Computed values

inverse perovskite Sc3AlN was studied in r²SCAN, where its absorption of a small sphere in water (400 to 700 nm) equals 13 μm²/μm³ and its absorption of a small sphere in water (700 to 1350 nm) equals 2.4 μm²/μm³.

C11H12ClO4P (#2) was studied in r²SCAN+rVV10, where its elastic constant (C45) equals 1.2 GPa, its elastic constant (C46) equals -0.7 GPa and its elastic constant (C56) equals -0.8 GPa.

C16H16BeN2O3 (P-1) was studied in r²SCAN+rVV10, where its energy above hull equals 178 meV/atom, its cohesive energy equals 5.09 eV/atom and its density equals 1.40 g/cm³.

Ta5NbPt2 (#115) was studied in r²SCAN, where its nearest neighbours (Ta–Nb) equals 2.57 Å, its nearest neighbours (Ta–Ta) equals 2.58 Å and its nearest neighbours (Ta–Pt) equals 2.86 Å.